| crystal | space group | system | functional | static frequency of the lowest optical mode at Γ at 300 K by SCPH in a learned potential [cm⁻¹] |
|---|---|---|---|---|
| SrSnO3 | Imma | temperature: 300 | PET-OMAD, anharmonic (SCPH), static frequency at 300 K (on a structure that the potential relaxed and DFT didn't) | 72 |
| BaSrPd | P213 | temperature: 300 | PET-OMAD, anharmonic (SCPH), static frequency at 300 K, on a structure that the potential relaxed and DFT didn't | -17 |
| ordered Ga0.5Al1.5O3 | R3 | temperature: 300 | PET-OMAD, anharmonic (SCPH), static frequency at 300 K, on a structure that the potential relaxed and DFT didn't | 209 |
| RbGeI3 | R-3c | temperature: 300 | PET-OMAD, anharmonic (SCPH), static frequency at 300 K (on a structure that the potential relaxed and DFT didn't) | -12 |